Simulation summary

Within r2SCAN meta-GGA, an In atom (bonded to 6 O at 2.13 to 2.27 Å) in amorphous indium zinc oxide with an atomic In:Zn ratio of 2:1 (no defects, quench #6) (remark: such values missed their lab check, which had only other elements; a learned potential made the glass) is found to have a ¹¹⁵In NQCC (C_Q) of 123 MHz and an asymmetry parameter η of the electric field gradient tensor of 0.65. Within r2SCAN+rVV10, the reaction PH2C(CH3)3(g) → PHC(CH3)3* + H* (dissociative adsorption; PHC(CH3)3 goes to the In atom and H to the P atom) at two top atoms that face each other across a trough (bare In and bare P) on clean InP(110) surface (calculated in a cell of 1.47 square nanometers) is found to have a surface-normal dipole of the simulation cell at the TS minus that of the surface before reaction (positive outwards) of 0.35 e Å and a change in the cell's outward dipole with the products adsorbed, from the surface before the step of 0.16 e Å. Within r2SCAN on HSE06 geometries, the W_Hf-Al_Hf complex in baddeleyite-type hafnium(IV) oxide (charge -1, spin 1, about C1 symmetry, nucleus: Al with 6 O at 1.85 to 2.12 Å, part of the defect, 3.35 Å from the atom with the most spin) (remark: the isotropic part lacks core polarization) is found to have an isotropic ²⁷Al HFCC of 20.4 MHz and a ²⁷Al dipolar hyperfine coupling b (A∥ = a_iso + 2b) of 0.91 MHz. Within ωB97X-D3(BJ), the transition state of the gas-phase protolysis RhCl(CO)2 + CH3CH2OH → Rh(CH3CH2O)(CO)2 + HCl (singlet path) is found to have a length of the breaking Rh–Cl bond of 3.07 Å, a breaking-bond Rh-Cl MBO of 0.22, a length of the breaking H–O bond of 1.23 Å, a breaking-bond H-O MBO of 0.40, a r_Rh–O (forming bond) of 2.05 Å and a Mayer bond order of the forming Rh-O bond of 0.42. the acid dissociation [Mg(HSO4)(H2O)5]⁺ ⇌ [Mg(SO4)(H2O)5] + H⁺ in water (ligand, in any protonation state: sulfate) was studied in ωB97M-V/SMD//B3LYP-D4 with 12 explicit outer waters (remark: this method missed its lab check; the method's mean absolute error on like measurements is 1.6 log units), where its dissociation constant (pKa, 25 °C) equals 0.0 and its ΔrG⦵(25 °C) equals 0.1 kJ/mol. gaseous TeF5 (name: tellurium pentafluoride) was studied in binary-encounter-Bethe (BEB) theory on G0W0 levels//ωB97X-D3(BJ) (remark: not checked against measurements), where its total ionization cross section at an incident electron energy of 15 eV equals 0.0738 Å², its total ionization cross section at an incident electron energy of 20 eV equals 1.14 Å², its total ionization cross section at an incident electron energy of 30 eV equals 4.00 Å², its total ionization cross section at an incident electron energy of 50 eV equals 7.19 Å², its total ionization cross section at an incident electron energy of 70 eV equals 8.57 Å² and its total ionization cross section at an incident electron energy of 100 eV equals 9.23 Å². one H substituting for O in amorphous In-Hf-Zn oxide (In:Hf:Zn = 3:1:2) (H bound to In/Hf at 1.92/2.16 Å, q = +1, no O closer to H than the one at 2.52 Å) was studied in r2SCAN meta-GGA (remark: a learned potential made the glass; this method's wavenumbers just missed their lab check), where its frequency of the highest harmonic H mode equals 1230 cm-1 and its QB(H) equals -0.54 e. Within r2SCAN meta-GGA, the N_i-Zr_Al complex in wurtzite aluminium nitride (charge 0, Cs symmetry, atom: the defect's N, with 1 N, 2 Al and 1 Zr as neighbours) is found to have an Einstein wavenumber ν̃_E in the stiffest direction with the remaining atoms held fixed of 913 cm-1, a single-atom vibrational frequency along the axis of intermediate stiffness with all other atoms frozen of 558 cm-1 and a ν̃_E (softest axis, all other atoms fixed) of 526 cm-1.